DFT results

Formula & Symmetry & System & Functional & Schottky barrier for electron injection from aluminum (001) calculated using r2SCAN with HSE06 band-edge positions [eV] & p-type Schottky barrier height with Al(001) (r2SCAN with HSE06 band edges) [eV] \\
\hline
KLaO$_2$ (potassium lanthanum oxide) & R$\bar{3}$m & partner: Al(001) & r²SCAN with HSE06's edges & 1.42 & 3.81 \\